Task: estimate the r2SCAN+U result for Zn2MnTeO6 (space group C2/c).
Answer: mean Bader effective charge Q$_B$ of Zn 1.36 e, mean Bader effective charge Q$_B$ of Mn 1.55 e, mean Bader effective charge Q$_B$ of Te 3.42 e and mean Bader effective charge Q$_B$ of O -1.28 e

Task: estimate the r2SCAN meta-GGA result for Sc$_3$N$_2$ (space group P$\bar{3}$m1).
Answer: ε$_2$ at 0.5 eV excluding the intraband (Drude) term 12, ε$_2$ at 0.75 eV excluding the intraband (Drude) term 16, ε$_2$ at 1 eV excluding the intraband (Drude) term 16, ε$_2$ at 1.25 eV excluding the intraband (Drude) term 21, ε$_2$ at 1.5 eV excluding the intraband (Drude) term 15 and ε$_2$ at 2 eV excluding the intraband (Drude) term 9.5

Q: What does r2SCAN meta-GGA give for MgZr$_4$Ag (space group P4/mmm)?
A: The average volume per atom is 22 Å³ per atom.

Q: What does r2SCAN meta-GGA give for TiCrGe (space group Pnma)?
A: The maximum spin moment within an atomic sphere is 2.64 Bohr magnetons and the E(best non-AM order) − E(best AM order) is -410 meV per magnetic atom.